First-principles data

| compound | space group | theory | remark | result | expt. |
|---|---|---|---|---|---|
| Ta3Rh5 | #65 | DFT-r2SCAN | - | ΔH_f -0.56 eV atom⁻¹ | - |
| Ti2CN | #36 | DFT-HSE06 | doubtful: the average over energy may be far from the value at the Fermi level itself, and can even change the other way | electronic density of states near the Fermi level (within about 0.2 eV) 0.368 states/eV per atom | - |
| AuSn2 | #58 | DFT-PBEsol | - | electron-phonon resistivity at 300 K 16.0 μΩ-cm | AuSn2 (Pbca): resistivity 33.3 μΩ cm (298 K) |
| TiNbCuAl3 | #160 | DFT-PBEsol | - | ΔH_f -0.39 eV atom⁻¹ | - |